First-principles data

Within r2SCAN, tetragonal AgMg2AlS4 (space group I-42m, No. 121) (remark: the crystal is unstable) is found to have a decomposition energy for release of solid S of 0.71 eV per S atom. Within r²SCAN+rVV10, monoclinic AgPS3 (space group C2/m, No. 12) is found to have a decomposition energy for release of solid S of 0.13 eV per S atom and a weight loss as sulfur in the first decomposition step of 3.4 %. Within r2SCAN, CuPS (space group Pnma) (remark: the crystal is unstable) is found to have a decomposition energy for release of solid S of 0.47 eV per S atom. Within r²SCANh, monoclinic YS2 (space group P2_1/c, No. 14) (remark: the crystal is unstable) is found to have a decomposition energy for release of solid S of -0.13 eV per S atom. Within r²SCANh, ScIn3S6 (space group I41/amd) (remark: the crystal is unstable) is found to have a decomposition energy for release of solid S of 0.874 eV per S atom. orthorhombic YInS3 (space group Pnma, No. 62) was studied in r²SCANh (remark: the crystal is unstable), where its decomposition energy for release of solid S equals 0.474 eV per S atom. Within r2SCAN, tetragonal PtS is found to have a decomposition energy for release of solid S of 1.09 eV per S atom and a weight loss as sulfur in the first decomposition step of 14.1 %. AgRhS2 (space group R3m) was studied in r2SCAN (remark: the crystal is unstable), where its decomposition energy for release of solid S equals 0.28 eV per S atom. Within r2SCAN, tetragonal CsNaS (space group P4/nmm, No. 129) is found to have a decomposition energy for release of solid S of 3.88 eV per S atom and a weight loss as sulfur in the first decomposition step of 17.1 %. Within r2SCAN, orthorhombic FeS2 is found to have a decomposition energy for release of solid S of 0.38 eV per S atom and a weight loss as sulfur in the first decomposition step of 20.0 %. orthorhombic Ag3PS4 (space group Pmn2_1, No. 31) was studied in r2SCAN, where its decomposition energy for release of solid S equals 0.51 eV per S atom and its weight loss as sulfur in the first decomposition step equals 26.6 %. orthorhombic KNaS (space group Pnma, No. 62) was studied in r2SCAN, where its decomposition energy for release of solid S equals 3.88 eV per S atom and its weight loss as sulfur in the first decomposition step equals 34.1 %.